First-principles data

compound, symmetry, case, method, remark, result
trigonal NiRu2, P-3m1, -, r2SCAN meta-GGA, -, formation energy 0.18 eV/atom
KH4WNS4, I-4, -, HISS, -, computed smallest direct gap 3.249 eV
hexagonal Nb2Si, P63/mmc, on the lattice of Hf2Si, DFT-LDA, -, computed band gap 0.00 eV
CsRbCd2P2, P4mm, -, rev-vdW-DF2, -, lowest optical phonon at the zone centre (negative if imaginary) 61.19 cm⁻¹
L12 AgPt3, -, +2.4% biaxial strain in the (001) plane, HSE06 hybrid DFT, -, "density of states within about 0.2 eV of the Fermi level 0.646 states/eV per atom; mean Fermi velocity 5.404 10⁵ m/s; mean in-plane stress, positive in tension 3.518 GPa"
tetragonal AgBa4Ge4Zn3, I-42m, -, DFT (PBEsol), without LO-TO splitting, highest zone-center phonon 170 cm-1
orthorhombic O4ScW, Cmmm, -, PET-OMat-S (machine-learned potential), doubtful: it relaxed to a cell whose proportions differ from the given one's by over 8%, bulk modulus 191 GPa
Pb5SeTe4, R3m, -, HSE06 hybrid DFT, -, computed band gap 0.98 eV
CdCo2P2, I4/mmm, -, DFT (PBEsol), -, volume 13.0 Å³/atom
TiNi5, Cmmm, "-3% uniaxial strain along [001], other dimensions held", DFT (PBEsol), without LO-TO splitting, highest zone-center phonon 306 cm-1
Ag4LiI5, R-3m, -, r2SCAN meta-GGA, -, electron effective mass 0.34 m_e
rhombohedral Al2As4Ga5Sb3, R3m, -, r2SCAN meta-GGA, -, formation energy -0.35 eV/atom
orthorhombic ordered Sn0.4Si0.1Ge0.5, Imm2, -3% biaxial strain in the (010) plane, r2SCAN meta-GGA, without LO-TO splitting, highest zone-center phonon 366 cm-1
NaCl-type MgSe, -, "+3.6% uniaxial strain along [001], other dimensions held", DFT-LDA, without LO-TO splitting, highest zone-center phonon 200 cm-1
IrGe2, Pnnm, -, HSE06 hybrid DFT, -, formation energy -0.32 eV/atom
tetragonal Al2CdO4, P-42m, -, r2SCAN meta-GGA, doubtful, hole mass (harmonic mean over directions) 4.495 m_e
trigonal GaO3Si, P-31m, -, rMS-RPBEl, -, computed band gap 4.01 eV
tetragonal Ca2CuGe2Ni, P-4m2, -, HISS, without LO-TO splitting, highest zone-center phonon 226 cm-1
monoclinic MnO2S2Sr2Zn, Cm, -, r2SCAN meta-GGA, doubtful, hole mass (harmonic mean over directions) 6.956 m_e
tetragonal CdCu2S4Ti, I-42m, -, DFT (PBEsol), -, shear modulus (Hill average) 18.43 GPa; Young's modulus (Hill average) 51.48 GPa; elastic constant C11 100.4 GPa; elastic constant C12 76.64 GPa; elastic constant C13 73.06 GPa
AgCu3, Pmmm, -, r2SCAN meta-GGA, -, "density of states within about 0.2 eV of the Fermi level 0.293 states/eV per atom; Drude plasma energy (mean over directions) 8.610 eV; resistivity times mean free path, ρλ (mean over directions) 7.705 10⁻¹⁶ Ω m²"
orthorhombic MnTi3, Immm, -, DFT-LDA, -, density of states within about 0.2 eV of the Fermi level 0.955 states/eV per atom; mean Fermi velocity 2.689 10⁵ m/s
tetragonal AsPdSr, I41md, -, DFT (PBEsol), -, density of states within about 0.4 eV of the Fermi level 0.432 states/eV per atom; highest zone-centre vibration of the computed cell 222.5 cm⁻¹
orthorhombic ordered Mg0.8Zn0.2O, Immm, at 4 GPa, r2SCAN meta-GGA, -, mean lattice thermal conductivity at 300 K 25.17 W/(m K); mean lattice thermal conductivity at 300 K with a single isotope of each element 26.41 W/(m K)
tetragonal Ag2Al2Cu2HfZr, P-4m2, on the lattice of HfZrPd2Cu2Al2, DFT (PBEsol), -, density of states within about 0.2 eV of the Fermi level 0.333 states/eV per atom
monoclinic O6PbSnSr2, P21/c, at 12 GPa, r2SCAN meta-GGA, -, volume 13.0 Å³/atom
cubic Ba2S6SnTi, Fm-3m, -, r2SCAN meta-GGA, -, density of states within about 0.2 eV of the Fermi level 0.180 states/eV per atom
orthorhombic BeCd2O3, Imm2, -, r2SCAN meta-GGA, without LO-TO splitting, highest zone-center phonon 762 cm-1
tetragonal AlGaN3Sc, I4mm, -1.6% uniaxial strain along [001], r2SCAN meta-GGA, -, volume 9.8 Å³/atom
tetragonal Sr2Y, I4/mmm, -, DFT (PBEsol), doubtful, Drude plasma energy (mean over directions) 2.323 eV; Drude plasma energy (in the basal plane) 2.577 eV; Drude plasma energy (along c) 1.703 eV
Hf3GeO8, C2/m, -, r2SCAN meta-GGA, -, mean distance from the Hf site to its 6 nearest neighbours 2.083 Å
Pb4Br4ICl3, Cm, -, r2SCAN+rVV10, -, highest zone-centre vibration of the computed cell 163.9 cm⁻¹